Calculated properties

Cs2AgCuBr3Cl3 (Fmm2)
functional: DFT (PBEsol)
energy of mixing from Cs2AgCuBr6 and Cs2AgCuCl6 in the I4/mmm structure: 1.794 meV/atom

orthorhombic Cs2AgCuBrCl5 (Fmm2)
functional: r2SCAN meta-GGA
energy of mixing from Cs2AgCuBr6 and Cs2AgCuCl6 in the I4/mmm structure: -1.035 meV/atom